Computed values

| formula | system | method | remark | lowest unoccupied level of the slab (after the step, with any gaseous product gone, relative to vacuum) [eV] |
|---|---|---|---|---|
| α-cristobalite SiO2(101) with 4.9 single silanols per nm² | reaction Ge-O-H* + SiMe3(NMe2) → Ge-O-SiMe3* + HNMe2 (next cycle's ligand exchange; following O-H* + GeCl4 → O-GeCl3* + HCl and then O-GeCl3* + H2O → O-GeCl2(OH)* + HCl and then O-GeCl2(OH)* + H2O → O-GeCl(OH)2* + HCl and then O-GeCl(OH)2* + H2O → O-Ge(OH)3* + HCl; the grafted Ge is bonded to one O of the surface), 1.63 nm² cell | HSE06-D3(BJ)//r2SCAN+rVV10 | - | -1.55 |
| Si(110) with a single hydrogen atom chemisorbed on each first-layer silicon atom | etch step (*Si)(*SiH)2SiH + NF2(g) → (*Si)(*SiH)2Si• + NHF2(g) (NF2• taking H), 1.25 nm² supercell | HSE06-D3(BJ)//r2SCAN+rVV10 | its k-points omit Γ, so the gap may be too wide | -3.71 |